Simulation summary

In4Si3GeO14 (space group R-3m)
functional: DFT (r2SCAN)
electron effective mass: 0.29 electron masses

Cs2SrCdCl6 (space group Fm-3m)
functional: DFT-LDA
formation energy: -2.09 eV per atom

anatase-type TaNO, +0.75% biaxial strain in the (001) plane
functional: DFT (r2SCAN)
lattice constant a: 3.937 Å
lattice constant c: 10.17 Å
density: 8.888 g/cm³
mean distance to the nearest neighbour: 1.950 Å
shortest distance from N to its first shell of neighbours: 1.935 Å
longest distance from N to its first shell of neighbours: 2.060 Å

MgAg2Al2 (space group C2/m), at 3 GPa
functional: hybrid DFT (HSE06)
lowest optical phonon at the zone centre (negative if imaginary): 66.83 cm⁻¹

SrMgAsCl (space group R3m)
functional: DFT (PBEsol)
remark: doubtful: the cell is unstable against strain in DFT
elastic constant C11: 66.43 GPa
elastic constant C12: 19.52 GPa
elastic constant C13: 8.19 GPa
elastic constant C33: 24.64 GPa
elastic constant C44: -3.83 GPa

CdHg2In3Sb3Se3 (space group Cm)
functional: DFT (r2SCAN)
calculated band gap: 0.00 eV

CsRbK2I4 (space group P2/m)
functional: DFT (r2SCAN)
lattice constant a: 8.983 Å
lattice constant b: 5.178 Å
lattice constant c: 9.034 Å
density: 3.367 g/cm³
mean distance to the nearest neighbour: 3.611 Å
β of the conventional cell: 109.3 °

W3MoS3Se5 (space group P3m1), at 1.5 GPa
functional: PET-MAD-S 1.6+D3(BJ) (machine-learned potential)
lowest optical phonon at the zone centre (negative if imaginary): 11.76 cm⁻¹

Fe2Co2NiPt3 (space group Fmmm)
functional: DFT (r2SCAN)
density of states within about 0.4 eV of the Fermi level: 0.529 states/eV per atom
spin polarisation near the Fermi level: -45.33 %
shear modulus (Hill average): 95.35 GPa
Young's modulus (Hill average): 249.0 GPa
highest zone-centre vibration of the computed cell: 256.5 cm⁻¹
largest spin moment on one atom: 3.299 μB

YPd2Al (space group P6_3/mmc), +3.38% shear strain between [11-20] and [1-100]
functional: DFT (PBEsol)
density of states within about 0.2 eV of the Fermi level: 0.558 states/eV per atom
energy relative to the unstrained cell: 2.456 meV/atom
shear stress: 1.286 GPa

SrYZn4 (space group Immm)
functional: HISS
calculated band gap: 0.00 eV

InGaN2 (space group R-3m), +1.6% biaxial strain in the (10-10) plane
functional: DFT (PBEsol)
lowest optical phonon at the zone centre (negative if imaginary): 78.08 cm⁻¹

SrCu2In2 (space group I4/mmm), on the lattice of SrIr2In2
functional: DFT (r2SCAN)
phonon-limited resistivity at 300 K: 12.2 μΩ cm

Ag2SeI4 (space group I4/m), on the lattice of Ag2TeI4
functional: r²SCAN+D3(BJ)-ATM
lowest optical phonon at the zone centre (negative if imaginary): 34.14 cm⁻¹
mean electronic relative permittivity: 6.277
long-wavelength refractive index (mean over directions): 2.505

orthorhombic SrCuO2
functional: SG4
volume: 14.1 Å³ per atom

Na3LiB2F10 (space group C2/m)
functional: DFT (PBEsol)
electron effective mass: 0.66 electron masses